Calculated properties

r2SCAN, calibrated predicts that rhombohedral iron(III) fluoride (#167) (element: Fe) has an isomeric shift of the ⁵⁷Fe Mössbauer line of 0.59 mm/s.

r2SCAN, calibrated gives MnFe2SiN4 (Pmn21) (element: Fe) an isomeric shift of the ⁵⁷Fe Mössbauer line of 0.18 mm/s.